Calculated properties

formula	system	method	remark	result
α-cristobalite SiO2(101) with a single-silanol density of 4.9 nm⁻²	reaction O-SiH2(NEt2)* + H2O2 → O-SiH2(OOH)* + HNEt2 (co-reactant's ligand exchange; following O-H* + SiH2(NEt2)2 → O-SiH2(NEt2)* + HNEt2; the grafted Si is bonded to one O of the surface), 1.63 nm² cell	r2SCAN+rVV10	not checked against measurements; other bonds change too	energy of the separated products relative to the separated reactants -0.31 eV; ΔE (separated reactants → adsorbed products, before desorption) -1.13 eV; gaseous product desorption energy 0.82 eV
hydroxylated monoclinic HfO2 (001) facet with 7.6 μ-OH groups per nm²	N atom (bonded to H and 2 C, and to Hf of the surface) of intact adsorbed HNMe2, coverage 0.95 per nm²	HSE06 ΔSCF on r2SCAN+rVV10 geometries	not checked against measurements	N 1s core-level binding energy shift relative to N bonded to H and 2 C in HNMe2 vapor 0.12 eV